Calculated properties

HCOOH on Ru(0001) with 2.9 TMM nm⁻² preadsorbed, 1.02 nm² cell, tmm: trimethylenemethane
functional: rev-vdW-DF2
net charge of the adsorbed species by Bader analysis: -0.72 e
ΔΦ_ads: 0.05 eV
highest-frequency harmonic mode of the adsorbate: 3513 cm⁻¹